We ran rVV10 on Re₃SnS₆Se₂ (P3m1, #156) and found that its lowest optical phonon at the zone centre (negative if imaginary) is 13.78 cm⁻¹.
We ran DFT-HSE06 on Ba2Ir2RhAuB4 (C222) and found that its lowest optical phonon at the zone centre (negative if imaginary) is 71.46 cm⁻¹.
We ran DFT-r2SCAN on wurtzite InP (P63mc) (+3% shear strain between [11-20] and [0001]) and found that its lowest optical phonon at the zone centre (negative if imaginary) is 53.86 cm⁻¹.
We ran MACE-MPA-0 (machine-learned potential) on Mg₂Pd₂Al (Immm, #71) and found that its lowest optical phonon at the zone centre (negative if imaginary) is 71.86 cm⁻¹.
When cotunnite HfO₂ (Pnma, #62) (-2% uniaxial strain along [010]) is calculated with DFT-r2SCAN, the lowest optical phonon at the zone centre (negative if imaginary) is 88.49 cm⁻¹, the mean electronic relative permittivity is 5.332 and the long-wavelength refractive index (mean over directions) is 2.309. As measured, unstrained HfO2 (phase not stated) has an electronic permittivity of 4 (from refractive index squared) and a refractive index of 1.95 (infrared).
When ordered CdS₀.₅Te₀.₅ (Pmn2₁, #31) (at 2 GPa) is calculated with DFT (LDA), the lowest optical phonon at the zone centre (negative if imaginary) is 22.11 cm⁻¹.
When PbO₂ (I4/m, #87) (-4.5% uniaxial strain along [110]) is calculated with DFT-r2SCAN, the lowest optical phonon at the zone centre (negative if imaginary) is 46.16 cm⁻¹.
When Ra₃CaO₄ (Cmmm, #65) is calculated with DFT-r2SCAN, the lowest optical phonon at the zone centre (negative if imaginary) is -135.0 cm⁻¹, the mean electronic relative permittivity is 3.954 and the long-wavelength refractive index (mean over directions) is 1.988.
We ran DFT-PBEsol on VW4 (R-3m) and found that its lowest optical phonon at the zone centre (negative if imaginary) is 165.1 cm⁻¹, its resistivity from phonons at 300 K (in the basal plane) is 4.065 μΩ cm, its resistivity from phonons at 300 K (along c) is 4.458 μΩ cm, its electron-phonon coupling constant λ is 0.188 and its electrons' mean free path at 300 K is 23.06 nm.
When Na₂MgSbH (P4/mmm, #123) is calculated with PET-MAD-S 1.6 (machine-learned potential), the lowest optical phonon at the zone centre (negative if imaginary) is -359.9 cm⁻¹.
We ran DFT-PBEsol on Ba2Sr2As2O (I4/mmm) and found that its lowest optical phonon at the zone centre (negative if imaginary) is 56.77 cm⁻¹.
When BaCu2As2 (P4/nmm) (+3.6% shear strain between [001] and [100]) is calculated with DFT-PBEsol, the lowest optical phonon at the zone centre (negative if imaginary) is 51.98 cm⁻¹.
We ran SevenNet-0 (machine-learned potential) on Ni₂Bi (Fd-3m, #227) and found that its lowest optical phonon at the zone centre (negative if imaginary) is 41.62 cm⁻¹.
When MgMnCo₄Au₂N₂ (I4/mmm, #139) is calculated with DFT-r2SCAN, the lowest optical phonon at the zone centre (negative if imaginary) is 76.25 cm⁻¹.
When SiNbC2 (I41/amd) is calculated with PET-OMat-S (machine-learned potential), the lowest optical phonon at the zone centre (negative if imaginary) is -247.4 cm⁻¹.
When HfTaWMo (Pmmm, #47) is calculated with DFT-HSE06, the lowest optical phonon at the zone centre (negative if imaginary) is 113.9 cm⁻¹.
We ran DFT-r2SCAN on ZnPb₂Br₅Cl (Cm, #8) and found that its lowest optical phonon at the zone centre (negative if imaginary) is -38.85 cm⁻¹, its mean electronic relative permittivity is 4.294 and its long-wavelength refractive index (mean over directions) is 2.072.
When LT-TiPtGe is calculated with WC, the lowest optical phonon at the zone centre (negative if imaginary) is 191.7 cm⁻¹.
When Sr2Au (Pnnm) (+2.4% biaxial strain in the (010) plane, other dimensions held) is calculated with DFT-HSE06, the lowest optical phonon at the zone centre (negative if imaginary) is 20.83 cm⁻¹.
When ordered Ta₀.₅Nb₀.₅As₂ (Cm, #8) (-1.5% uniaxial strain along [001]) is calculated with MACE-MPA-0 (machine-learned potential), the lowest optical phonon at the zone centre (negative if imaginary) is 118.7 cm⁻¹.
We ran rVV10 on BeMgSn₂P₄ (I-42m, #121) and found that its lowest optical phonon at the zone centre (negative if imaginary) is 90.37 cm⁻¹.
When Ca₂CdSeO₆ (R3, #146) (on the lattice of Ca2CdTeO6) is calculated with DFT-r2SCAN, the lowest optical phonon at the zone centre (negative if imaginary) is 103.3 cm⁻¹, the mean electronic relative permittivity is 4.220 and the long-wavelength refractive index (mean over directions) is 2.054.
We ran DFT-PBEsol on ScZrIn (P6₃/mmc, #194) and found that its lowest optical phonon at the zone centre (negative if imaginary) is 58.55 cm⁻¹.
When In₂Al₅As₄Sb₃ (R3m, #160) is calculated with MACE-MPA-0 (machine-learned potential), the lowest optical phonon at the zone centre (negative if imaginary) is 24.22 cm⁻¹.
When BaCdCu₂P₂ (P-3m1, #164) is calculated with DFT-PBEsol, the lowest optical phonon at the zone centre (negative if imaginary) is 83.86 cm⁻¹.
When RbSrCO₃F (P-6m2, #187) (+2% biaxial strain in the (10-10) plane) is calculated with r2SCAN+D3(BJ)-ATM, the lowest optical phonon at the zone centre (negative if imaginary) is 81.78 cm⁻¹, the mean electronic relative permittivity is 2.293 and the long-wavelength refractive index (mean over directions) is 1.514.
We ran DFT-PBEsol on TiWCrC3 (P3m1) and found that its lowest optical phonon at the zone centre (negative if imaginary) is 106.5 cm⁻¹.
We ran PET-OMAD-S (machine-learned potential) on AgCuZnSiS₄ (I-4, #82) and found that its lowest optical phonon at the zone centre (negative if imaginary) is 63.98 cm⁻¹.
We ran DFT-r2SCAN on K₃AuO₂ (Ibam, #72) and found that its lowest optical phonon at the zone centre (negative if imaginary) is 56.80 cm⁻¹.
When Hf₂Mn₃Ga (R-3m, #166) (+1% biaxial strain in the (0001) plane) is calculated with DFT-r2SCAN, the lowest optical phonon at the zone centre (negative if imaginary) is 103.7 cm⁻¹.
When Na₃GaP₂O₈ (C2/m, #12) is calculated with SevenNet-0+D3(BJ) (machine-learned potential), the lowest optical phonon at the zone centre (negative if imaginary) is 63.12 cm⁻¹.
When RhSn₂ (I4/mcm, #140) (+3% biaxial strain in the (110) plane) is calculated with HSE12s, the lowest optical phonon at the zone centre (negative if imaginary) is 82.63 cm⁻¹.